When an O atom (neighbours Ga at 1.81 Å (which has 4 O), Zn at 1.93 Å (4 O), Zn at 2.00 Å (4 O)) in non-crystalline InGaZnO4 (defect-free, quenched sample 7, 1 eV broadening, energy scale calibrated to ZnO's measured peak) is calculated with r2SCAN with a full core hole (remark: not checked against measurements; a learned potential made the glass), the peak cross-section of the O K-edge absorption (1st of 2 peaks) is 1.22 Mb and the peak cross-section of the O K-edge absorption (2nd of 2 peaks) is 0.41 Mb.

When the O-O pair (O_i–O_i) in 4H-carborundum (in its lowest form at each charge) is calculated with DD-r2SCAN (remark: not checked against measurements), the transition level above valence band (0/-2) is 2.45 eV, the pressure coefficient of the transition level's height above the valence band (0/-2) is 4 meV/GPa and the pressure coefficient of the transition level's depth below the conduction band (0/-2) is -1 meV/GPa.

When CoSi2 (space group Fm-3m) (fluorite-type structure, under a constant hydrostatic pressure of 8 GPa, in tension along [100], other stresses relaxed, stress and strain counted from the hydrostatic state) is calculated with RPBE (remark: past the first instability in r2SCAN), the true tensile stress (at 45% tensile strain) is 40.1 GPa, the true tensile stress (at 47.5% tensile strain) is 41.0 GPa, the true tensile stress (at 50% tensile strain) is 41.8 GPa, the true tensile stress (at 52.5% tensile strain) is 42.3 GPa, the true tensile stress (at 55% tensile strain) is 42.7 GPa and the true tensile stress (at 57.5% tensile strain) is 43.0 GPa.

When the gas-phase dissociation Mo(PMe3) → Mo + PMe3 is calculated with ωB97M-V//ωB97X-D3(BJ) (remark: not checked against measurements; a ground state's spin is unsure), the bond dissociation energy at 0 K is 0.39 eV.

We ran rev-vdW-DF2 on SiClN(CH3)2 adsorbed on Si-terminated TiSi(210) (axes b < c < a) (remark: this method missed its lab check) and found that its formation energy (against CH4(g), NH3(g), SiH4(g), HCl(g) and H2(g)) is -0.70 eV.

When a single Pt adatom on the Pt(110) surface is calculated with transition-state theory on RPBE with PBEsol's prefactor (remark: the same calculation in r2SCAN+rVV10 missed its lab check on barriers), the rate per path of hopping in the easiest direction (25 °C) is 0.00050 s⁻¹, the rate per path of hopping in the easiest direction (100 °C) is 0.70 s⁻¹, the rate per path of hopping in the easiest direction (250 °C) is 2700 s⁻¹ and the rate per path of hopping in the easiest direction (400 °C) is 260000 s⁻¹.

We ran one-shot HSE06 on r2SCAN+rVV10 orbitals and geometries on a freestanding (011)-oriented HfO2 thin film 7 cation layers thick, cut from the ferroelectric orthorhombic Pca2_1 phase (polar axis c, bare) (remark: not checked against measurements; it may have no barrier to the lower form; only metastable; the k-mesh can miss a band edge) and found that its ionisation energy (polarization's positive face) is 4.98 eV, its ionisation energy (polarization's negative face) is 7.05 eV, its electron affinity (polarization's positive face) is 1.46 eV, its electron affinity (polarization's negative face) is 3.53 eV and its calculated band gap (counting any surface states) is 3.52 eV.

We ran r2SCAN ΔSCF on r2SCAN+rVV10 geometries on a surface Zr atom (bonded to 6 O, and to O of the adsorbate; 1.3 Å below the adsorbate-free surface's top heavy atom) beside the adsorbed product of the step O-Zr(C5H5)(NMe2)2* + H2O → O-Zr(C5H5)(NMe2)(OH)* + HNMe2 (earlier: ZrCp(NMe2)3 binds at O-H and loses NMe2 as HNMe2) on hydroxylated monoclinic ZrO2(-111), with 4.5 bridging OH per nm² (coverage 0.75 per nm²) (remark: its lab check passed, but had no case like this; its calibration, in a metal, may not carry over; the product may have lower forms; less sure for a transition metal in a compound) and found that its core-level Zr 3d5/2 binding energy (from the vacuum level of the adsorbate-free surface, calibrated to one measured line) is 186.39 eV.

We ran r²SCAN on a-In-Zn-O (In:Zn = 2:1) containing an H_i defect (mean over O sites bonded to 1 In + 2 Zn) (remark: a learned potential made the glass; not checked against measurements) and found that its energy relative to the average O site (charge +1) is -0.40 eV.

When the Ti-O pair (Ti_In–O_i) in c-indium sesquioxide (in its lowest form at each charge) is calculated with r²SCAN (remark: not checked against measurements), the relaxation volume (charge +2, Fermi level at the valence band top) is 3.0 Å³ and the relaxation volume (charge +2, Fermi level at the conduction band bottom) is 13.8 Å³.

We ran RPBE on O at the coincidence interface of Ru(0001) with Ti-terminated TiN(111) (one solute atom per 1.01 nm², matched at 16:13 surface cells, rotated by 13.9°, TiN strained by 0.3% and 0.3%) (remark: the same calculation in r2SCAN missed its lab check; an idealized interface, with no sites tried inside the TiN; the conductor would break within itself first) and found that its Rice-Wang change in the work of separation per solute atom (negative if embrittling) (solute on the Ru fracture surface) is -0.83 eV.

We ran optB88-vdW//rev-vdW-DF2 on CH3CH2OH on Ru(0001) (remark: the same calculation in rev-vdW-DF2 missed its lab check on binding energies) and found that its harmonic free energy of adsorption at 10 Pa (200 °C) is 0.32 eV, its harmonic free energy of adsorption at 10 Pa (300 °C) is 0.56 eV and its harmonic free energy of adsorption at 10 Pa (400 °C) is 0.80 eV.

We ran DD-RSH-CAM on substitutional Sb on the Se site (SbSe) in Zn4SeS3 (space group P-43m) (an ordered alloy) (remark: this method missed its lab check on levels) and found that its zero phonon line (electron capture at charge 0) is 1.94 eV, its relaxation energy (electron capture at charge 0) is 0.45 eV, its mean phonon energy (electron capture at charge 0) is 28 meV, its lower bound on the Huang Rhys factor (electron capture at charge 0) is 16.3, its classical barrier to nonradiative capture (electron capture at charge 0) is 1.23 eV and its emission peak if radiative (electron capture at charge 0) is 1.49 eV.

When a H interstitial defect (H_i) in diamond-cubic germanium (in the lowest form on its migration path) is calculated with r²SCAN (remark: this method missed its lab check), the relaxation volume (charge -1, Fermi level at the valence band top) is 4.5 Å³ and the relaxation volume (charge -1, Fermi level at the conduction band bottom) is -2.9 Å³.

We ran r²SCAN on the hexagonal stacking inclusion, four layers thick, on (111) in ZnSe (zinc(II) selenide) (space group F-43m) (both faces together, repeated every 52 Å) (remark: not checked against measurements) and found that its calculated band gap without the fault is 1.875 eV.

We ran r2SCAN + Landauer transport on P segregated at the fcc Ir Σ5 (310)[001] symmetric tilt GB (interstitial, 1.07 solute atoms per nm²) (remark: this method missed its lab check on pure metals' clean boundaries; may not be converged) and found that its specific resistance added to the clean boundary's is -0.012 fΩ m², its specific resistance is 0.777 fΩ m², its mean electron reflection probability is 61.4 % and its Landauer conductance per area is 0.7899 ×10¹⁵ S/m².

We ran r2SCAN+rVV10 on antipolar orthorhombic (Pbca) ZrO2 with Y on 6.25% of the cation sites and Ta on 6.25% of the cation sites (clamped to the polar phase's (001) plane at -2% biaxial strain, in its own lowest orientation, one quasi-random Zr28Y2Ta2O64 cell) and found that its mean Bader charge of Y is 2.25 e, its mean Bader charge of Zr is 2.69 e, its mean Bader charge of Ta is 3.04 e and its mean Bader charge of O is -1.34 e.

When La-doped layered hexagonal AlN (8.33% of cation sites, layers held flat) (clamped to the wurtzite phase's (0001) plane at 0% biaxial strain, one quasi-random Al44La4N48 cell) is calculated with HSE06 on r2SCAN+rVV10 geometries (remark: not checked against measurements), the highest filled level relative to the wurtzite film's (aligned at the anions) is 0.65 eV and the lowest empty level relative to the wurtzite film's (aligned at the anions) is 0.13 eV.

When the reaction SiH2SiH2* → 2 SiH2* on Co/Si-terminated CoSi(100) precovered with 12.8 Si per nm² (1.17 nm² cell) is calculated with RPBE//rev-vdW-DF2, the reverse activation barrier from the separately adsorbed products is 1.06 eV and the energy of the transition state less that on the clean surface, both relative to the gas is 1.62 eV.

When N on O's site in amorphous In-Ga oxide (In:Ga = 2:1) (at an O site originally bonded to Ga at 1.92 Å, Ga at 1.93 Å, In at 2.12 Å, In at 2.17 Å) is calculated with HSE06 (relaxed in HSE06) (remark: a learned potential made the glass; not checked against measurements, and a related check on crystals missed; one site in one model), the transition level above valence band (+1/-1) is 1.61 eV.

When gaseous Ir(NMe2) (name: (dimethylamido)iridium) is calculated with binary-encounter-Bethe (BEB) theory on Hartree-Fock orbitals with an ωB97M-V threshold (remark: not checked against measurements; Hartree-Fock's electronic state may differ from DFT's), the total electron-impact ionization cross section at 8 eV is 0.0931 Å², the total electron-impact ionization cross section at 10 eV is 0.633 Å², the total electron-impact ionization cross section at 12 eV is 1.57 Å², the total electron-impact ionization cross section at 15 eV is 3.20 Å², the total electron-impact ionization cross section at 20 eV is 6.25 Å² and the total electron-impact ionization cross section at 30 eV is 10.5 Å².

When Pd2CaP2 (space group I4/mmm) is calculated with LAK (remark: not checked against measurements), the product ρλ of resistivity and mean free path (constant mean free path, along a) is 16.2 ×10⁻¹⁶ Ω m², the product ρλ of resistivity and mean free path (constant mean free path, along c) is 9.73 ×10⁻¹⁶ Ω m² and the product ρλ of resistivity and mean free path (constant mean free path, averaged over directions) is 13.3 ×10⁻¹⁶ Ω m².

We ran collision-limit rate theory on ωB97M-V//ωB97X-D3(BJ) on the gas-phase conversion of ZnCl2 to Zn(NH2NH)Cl via protonolysis by N2H4 with release of HCl (remark: this method missed its lab check on rates; no saddle was found, and the real rate may be far lower) and found that its log10 of an upper bound on the reaction probability per collision (100 °C, high-pressure limit) is -14.6, its log10 of an upper bound on the reaction probability per collision (200 °C, high-pressure limit) is -11.3, its log10 of an upper bound on the reaction probability per collision (300 °C, high-pressure limit) is -9.2 and its log10 of an upper bound on the reaction probability per collision (400 °C, high-pressure limit) is -7.7.

When trivalent Si center back-bonded to two N atoms and one O atom near the Si(001)/Si2N2O interface (3.4 Å into the amorphous Si2N2O from interface 2) is calculated with r²SCAN (remark: one site in one model; the same calculation in HSE06 missed its lab check), the effective correlation energy U (charge 0) is -0.17 eV.